DFT results

trigonal V2N [P-31m], O at an interstitial site, in equilibrium with O2 at 1 bar, compound phases excluded / r2SCAN+rVV10 on rescaled r2SCAN geometries (remark: not checked against measurements; beyond the dilute limit, so only a formal value) / log₁₀ c_eq (dissolved O atoms per host atom, T = 100 °C): 28.4 / log₁₀ c_eq (dissolved O atoms per host atom, T = 400 °C): 13.5 / log₁₀ c_eq (dissolved O atoms per host atom, T = 800 °C): 6.7
WN [Pm-3m], interstitial O, O takes a site of N and pushes that atom out, under 1 bar of O2, if no compound forms / PBEsol on rescaled r2SCAN geometries (remark: not checked against measurements; the lowest interstitial has a host atom off its site, which may take a high barrier to reach; in the undisturbed crystal it would dissolve less, bind to vacancies much more strongly and perhaps move faster; beyond the dilute limit, so only a formal value) / log₁₀ c_eq (dissolved O atoms per host atom, T = 100 °C): 21.3 / log₁₀ c_eq (dissolved O atoms per host atom, T = 400 °C): 9.8 / log₁₀ c_eq (dissolved O atoms per host atom, T = 800 °C): 4.6